Compound; Space group; Functional; Calculated density [g cm⁻³]; Signed distance to the hull of all other phases (positive above) [meV/atom]; Cohesive energy [eV atom⁻¹]
RbGeB₃O₇; Pna2₁; DFT (r2SCAN); 3.23; -2; 5.99